First-principles data

At the rev-vdW-DF2//r²SCAN+rVV10 level, the etch step (*O)3SiF + HCl(g) + H2O(g) → (*O)2SiClF + *OH + H2O(g) (HCl breaking the Si-O back bond, with H2O as the proton's relay) on OH-terminated SiO$_{2}$(101) (α-cristobalite, single silanols, 4.9 OH nm⁻²) (periodic slab with a lateral area of 1.63 nm²) (remark: r2SCAN+rVV10 missed its lab check on barriers; a higher saddle may lie on the way; a proton is already shared or passed in the adsorbed state) shows an activation energy from the adsorbed state of 1.84 eV.
At the rev-vdW-DF2//r²SCAN+rVV10 level, the reaction C2H5* → H* + C2H4(g) (β-hydride elimination; the group's β H atom goes to a surface As atom that is three or more bonds from its site) at two bonded surface atoms (In-C2H5 and bare As) on otherwise clean (110)-oriented InAs surface (1.57 nm² slab cell) (remark: not checked against measurements) shows an activation barrier from the start of the path of 1.29 eV and a reverse activation barrier measured from the adsorbed final state of 0.81 eV.
At the RPBE//r²SCAN+rVV10 level, the reaction Sb(CH3)3(g) → Sb(CH3)2* + CH3* (dissociative adsorption) at neighbouring atoms of two dimers in one row (bare Si and bare Si) on otherwise H-terminated Si(001)-(2×1) (2.36 nm² slab cell) (remark: r2SCAN+rVV10 missed its lab check on barriers) shows an activation energy from the adsorbed state of 1.39 eV, an apparent activation energy (TS relative to the separated reactants) of 0.70 eV and a reverse activation energy of 2.85 eV.
According to ωB97M-V//r²SCAN+rVV10, the ligand transfer F* + AlH(CH3)2 → H* + AlF(CH3)2, which hands H to a top In atom (originally bonded to 3 O and 3 F) on fluorinated bixbyite In2O3(111), with 3.4 F per nm² (1.78 nm² cell) (remark: r2SCAN+rVV10 missed its lab check on barriers; a higher saddle may lie on the way; a lower path may exist; the barrier may be largely the molecule's release from another site; the reagent may bind far more strongly at the surface's O) has an activation energy from the adsorbed state of 1.19 eV and an overall barrier including desorption (largest rise from any state to a later one) of 2.16 eV.
According to HSE06-D3(BJ)//r²SCAN+rVV10 with a CCSD(T) cluster correction, the etch step (*N)2SiF2 + H2O(g) → (*N)SiF2(OH) + *NH (H2O breaking the Si-N back bond; once the site has reacted with 1 HF) on (10$\bar{1}$0) surface of β-Si$_{3}$N$_{4}$ terminated by NH$_{2}$ (4.5 nm⁻²) and NH (4.5 nm⁻²) (periodic slab with a lateral area of 1.32 nm²) (remark: r2SCAN+rVV10 missed its lab check on barriers; a lower path may exist) has an activation energy from the adsorbed state of 2.20 eV, an E(TS) − E(separated reactants) of 1.55 eV and a reverse activation energy of 1.89 eV.
At the rev-vdW-DF2//r²SCAN+rVV10 level, the etch step (*Ge)(*GeH)2GeH + HCl(g) → (*GeH)2GeHCl + *GeH (HCl breaking the Ge-Ge back bond) on H-Ge(110) surface with each top Ge atom singly terminated (periodic slab with a lateral area of 1.36 nm²) (remark: r2SCAN+rVV10 missed its lab check on barriers) shows an activation energy from the adsorbed state of 1.79 eV, an E(TS) − E(separated reactants) of 1.64 eV, a reverse activation energy of 1.74 eV and an overall energy barrier (largest rise from any state to a later one) of 1.79 eV.
At the RPBE//r²SCAN+rVV10 level, the reaction H2O(g) → OH* + H* (dissociative adsorption) at the two atoms of one dimer (bare C and bare C) on diamond(001)-2×1 with H on all other surface sites (1.01 nm² slab cell) (remark: r2SCAN+rVV10 missed its lab check on barriers) shows an activation energy from the adsorbed state of 1.19 eV, an apparent activation energy (TS relative to the separated reactants) of 1.10 eV and a reverse activation energy of 3.39 eV.
At the rev-vdW-DF2//r²SCAN+rVV10 level, the reaction O-Ti(NMe2)3* + O3 → O-Ti(NMe2)2(NMeCH2-OOOH)* (oxidant's insertion; following O-H* + Ti(NMe2)4 → O-Ti(NMe2)3* + HNMe2; the grafted Ti is bonded to one O of the surface) on hydroxylated anatase TiO2(001), with 4.7 terminal OH per nm² (1.28 nm² cell) (remark: not checked against measurements; an electron probably moves on adsorption; its electronic state is in doubt; one determinant describes ozone poorly; the starting surface has a lower form; the surface has already gained unpaired spins) shows an activation energy from the adsorbed state of 0.15 eV and an overall energy barrier (largest rise from any state to a later one) of 0.15 eV.
According to ωB97M-V//r²SCAN+rVV10, the reaction O-InEt2* + H2O → O-InEt(OH)* + C2H6 (co-reactant's ligand exchange; following O-H* + InEt3 → O-InEt2* + C2H6; the grafted In is bonded to one O and one OH of the surface) on hydroxylated wurtzite ZnO(0001), with 5.6 bridging OH per nm² (1.08 nm² cell) (remark: r2SCAN+rVV10 missed its lab check on barriers; a higher saddle may lie on the way; the barrier may be largely the molecule's release from another site; the polar slab has an unscreened field; the saddle covers only a later part of the step) has an activation energy from the adsorbed state of 1.68 eV and an apparent activation energy (TS relative to the separated reactants) of 0.37 eV.
At the HSE06-D3(BJ)//r²SCAN+rVV10 level, the etch step (*As)(*Br)GaBr2 → the surface without it + GaBr3(g) (GaBr3 leaving; once the site has reacted with 3 Br2) on bare GaAs(110) slab (periodic slab with a lateral area of 1.35 nm²) (remark: not checked against measurements; no saddle was found) shows a kinetic barrier of 1.36 eV.
According to r²SCAN+rVV10, the etch step XeF2(g) → 2 F (each on 1 Zr) + Xe (near the surface, with no covalent bond to it) (XeF2 breaking its Xe-F bond) on clean (100) surface of ZrN (lateral cell area of 1.36 nm²) (remark: not checked against measurements; no saddle was found) has an activation barrier relative to the initial state of 0.00 eV.
According to RPBE//r²SCAN+rVV10, the etch step (*Ge)(*Si)SiF2 + HF(g) + H2O(g) → (*Ge)SiF3 + *SiH + H2O(g) (HF breaking the Si-Si back bond, with H2O as the proton's relay; once the site has reacted with 1 HF) on Si$_{0.5}$Ge$_{0.5}$(100)-(2×1):H (one H per dimer atom) (at the Si whose 2.35 Å bond ruptures, initially bound to F at 1.60 and 1.61 Å, Si at 2.35 Å and Ge at 2.39 Å, lateral cell area 1.22 nm²) (remark: r2SCAN+rVV10 missed its lab check on barriers; a lower path may exist; one random arrangement of the alloy) has an activation energy from the adsorbed state of 1.42 eV, an E(TS) − E(separated reactants) of 1.28 eV and an E(TS) − E(adsorbed products) of 1.85 eV.